First-principles data

Formula  System  Theory  Remark  Fermi contact term of the ⁶⁹Ga nucleus [MHz]  ⁶⁹Ga hyperfine tensor principal component with the smallest absolute value [MHz]  ⁶⁹Ga hyperfine principal value (intermediate in magnitude) [MHz]  ⁶⁹Ga hyperfine coupling Azz (largest-magnitude principal value) [MHz]
amorphous Ga-Zn mixed oxide with a molar Ga-to-Zn ratio of 5:1  Ga atom (neighbours O at 1.79, 1.85, 1.85 and 2.13 Å; nearest metal Ga at 2.82 Å; 2.05 Å from the defect) at an O vacancy (charge +1; the missing O was bonded to 2 Ga and 2 Zn; nearest metals Ga at 2.0 Å, Ga at 2.1 Å, Zn at 2.5 Å, Zn at 2.7 Å and Ga at 3.1 Å)  LAK on r2SCAN geometries  not checked against measurements; a learned potential made the glass; the isotropic part lacks core polarization; this form is never the stable one in HSE06  99.0  97.0  97.0  104